We ran r2SCAN+D4 on bismuth antimonide (BiSb) (Pnma, #62) and found that its magnetic moment per atom is 0.00 μB/atom. When Bi₂OS₂ (P4/nmm, #129) is calculated with r2SCAN+D4, the magnetic moment per atom is 0.00 μB/atom. When KTbS₂O₈ (P3̄m1, #164) is calculated with r²SCAN (remark: 4f moments left out), the magnetic moment per atom is 0.00 μB/atom. We ran r²SCAN on barium hexafluoroplumbate (BaPbF₆) (R3̄, #148) and found that its magnetic moment per atom is 0.00 μB/atom. When LiCN (Pmmn) is calculated with HSE, the magnetic moment per atom is 0.00 μB/atom. We ran r²SCAN on ZnTiN2 (Pna21) and found that its magnetic moment per atom is 0.00 μB/atom. When MoCrO₄ (Cmmm, #65) is calculated with HSE, the magnetic moment per atom is 0.00 μB/atom. When Ru₃CeSi₂ (Cccm, #66) is calculated with r²SCAN (remark: the magnetic order is undecided), the magnetic moment per atom is 0.06 μB/atom. When LiMgF3 (R3c) is calculated with GGA-PBE, the magnetic moment per atom is 0.00 μB/atom. When AlCdSc₂ (Fm3̄m, #225) is calculated with r²SCAN, the magnetic moment per atom is 0.00 μB/atom. We ran r²SCAN on CsRb3S2 (P-4m2) and found that its magnetic moment per atom is 0.00 μB/atom. When ZrFeCo (Imma) is calculated with GGA-PBE, the magnetic moment per atom is 0.70 μB/atom. When CuCaN (I4/mmm, #139) is calculated with GGA-PBE, the magnetic moment per atom is 0.00 μB/atom. We ran GGA-PBE on SnSiS3 (P21/c) and found that its magnetic moment per atom is 0.00 μB/atom. We ran r2SCAN+rVV10 on Ba3SbI3 (Pmma) and found that its magnetic moment per atom is 0.00 μB/atom. When AgCsCl₂ (P4/mbm, #127) is calculated with r2SCAN+rVV10, the magnetic moment per atom is 0.00 μB/atom.